DFT-r2SCAN run on Cu (fcc) sigma-9 (221)[11̄0] symmetric tilt boundary containing Ge, one segregated atom for every 0.77 nm² of boundary (remark: not checked against measurements) finished: surface segregation energy from a substitutional site in bulk Cu, solute at its most stable site on either fracture surface (negative if bound) = -0.90 eV